Computed values

r2SCAN gives Ba4Zn2As3P (Cm) (remark: doubtful) a harmonic mean of the directional hole effective masses of 0.482 m₀. LDA gives SrCaYAgSe4 (P2/m) a harmonic mean of the directional hole effective masses of 0.474 m₀ and an energy of mixing ΔE_mix (reference states: Ca2YAgSe4 and Sr2YAgSe4, both in space group P2/m) of -5.969 meV atom⁻¹. mBEEF gives Be1 Se1 Te3 Zn3 (Amm2) a harmonic mean of the directional hole effective masses of 0.279 m₀. r²SCAN+D3(BJ) predicts that BaSrLaTaO6 (Cm) (remark: doubtful) has a harmonic mean of the directional hole effective masses of 3.217 m₀. rVV10 gives Zr2SnPtS8 (P3m1) a harmonic mean of the directional hole effective masses of 1.775 m₀, a shear modulus (VRH average) of 25.34 GPa, a Hill-averaged Young's modulus of 63.26 GPa, an elastic stiffness c11 of 139.5 GPa and an elastic stiffness c12 of 34.48 GPa. MS0 predicts that Ba2 F5 Fr1 (I4/mmm) (remark: doubtful) has a harmonic mean of the directional hole effective masses of 4.045 m₀. AM05 predicts that K1 Pb1 Sb1 (P6_3mc) has a harmonic mean of the directional hole effective masses of 0.312 m₀. r²SCAN+D3(BJ) gives Bi1 I2 P1 S2 (Pm) (remark: doubtful) a harmonic mean of the directional hole effective masses of 0.824 m₀. mTASK gives Ga1 Na1 Se2 (I-42d) a harmonic mean of the directional hole effective masses of 0.749 m₀. PBEsol predicts that LiGaS2 (I-42d) has a harmonic mean of the directional hole effective masses of 0.581 m₀, a shear modulus (VRH average) of 21.60 GPa, a Hill-averaged Young's modulus of 56.17 GPa, an elastic stiffness c11 of 66.20 GPa and an elastic stiffness c12 of 30.59 GPa. PBEsol predicts that CaZn2PI3 (Pm) has a harmonic mean of the directional hole effective masses of 0.747 m₀, a shear modulus (VRH average) of 5.86 GPa, a Hill-averaged Young's modulus of 15.17 GPa, a Voigt-Reuss-Hill Poisson ratio ν_VRH of 0.295 and an aggregate compressional wave velocity V_P of 2.167 km s⁻¹. r2SCAN predicts that Cd1 Cu2 S1 Se2 Si1 Te1 (Cm) has a harmonic mean of the directional hole effective masses of 0.321 m₀, a max. Γ phonon freq. (computed cell) of 454.4 1/cm and an energy of mixing ΔE_mix (reference states: Cu2CdSiSTe3 and Cu2CdSiSSe3, both in space group Cm) of 6.716 meV atom⁻¹.